DFT results

When a film of Al3Sc (111) on 4H-structured SiC (10−10) is calculated with r2SCAN+rVV10 with HSE06 band edges, the n-type SBH is 1.51 eV.
We ran r2SCAN+rVV10 with HSE06 band edges on a RuO2 (100) [P42/mnm] contact to ZnS (110) [F-43m] (remark: this method failed a lab check: a barrier's change between two metals on one substrate) and found that its n-type SBH is 2.22 eV and its p-type SBH is 1.19 eV.
When Pnma Co2Si(001) on P63/mmc WSe2(0001) is calculated with r2SCAN+rVV10 with HSE06 band edges (remark: this method failed a lab check: a barrier's change between two metals on one substrate), the n-type SBH is 0.75 eV and the p-type SBH is 0.66 eV.
When Ir on an O-terminated diamond (001) substrate is calculated with r2SCAN with HSE06 band edges (remark: this method failed its lab check), the n-type SBH is 2.79 eV and the p-type SBH is 2.51 eV.
We ran r2SCAN+rVV10 with HSE06 band edges on a MgPd (110) [Pm-3m] contact to GdTaO4 (010) [P2/c] (remark: this method failed a lab check: a barrier's change between two metals on one substrate; 4f levels left out) and found that its n-type SBH is 0.75 eV and its p-type SBH is 4.85 eV.
We ran r2SCAN+rVV10 with HSE06 band edges on a VP (10-10) [P63/mmc] contact to Cu2O (110) [Pn-3m] (remark: this method failed a lab check: a barrier's change between two metals on one substrate) and found that its n-type SBH is 0.91 eV and its p-type SBH is 1.04 eV.
When VRh3 on an AlN (000-1) substrate is calculated with r2SCAN with HSE06 band edges (remark: this method failed its lab check), the n-type SBH is 2.57 eV and the p-type SBH is 3.04 eV.
When a Co2MnSn (100) [Fm-3m] contact to ThOSe (001) [P4/nmm] is calculated with r2SCAN+rVV10 with HSE06 band edges (remark: this method failed a lab check: a barrier's change between two metals on one substrate), the n-type SBH is -0.02 eV and the p-type SBH is 1.34 eV.
When monolayer GaTe on Rh(110) is calculated with r2SCAN+rVV10 with HSE06 band edges (remark: the sheet didn't stay whole; this method failed a lab check: a barrier's change between two contacts, against spectra), the n-type SBH is 0.851 eV and the p-type SBH is 1.272 eV.
We ran r2SCAN+rVV10 with HSE06 band edges on Fddd TiSi2(111) on P21/c ZrO2(11-1) (remark: this method failed a lab check: a barrier's change between two metals on one substrate) and found that its n-type SBH is 0.99 eV and its p-type SBH is 4.21 eV.
When a Ta (110) [Im-3m] contact to HfSiO4 (110) [I41/amd] is calculated with r2SCAN+rVV10 with HSE06 band edges (remark: this method failed a lab check: a barrier's change between two metals on one substrate), the n-type SBH is 1.99 eV and the p-type SBH is 5.30 eV.
We ran r2SCAN+rVV10 with HSE06 band edges on a Ti2C (110) [Fd-3m] contact to TiS3 (001) [P21/m] (remark: this method failed a lab check: a barrier's change between two metals on one substrate) and found that its n-type SBH is -0.02 eV and its p-type SBH is 1.11 eV.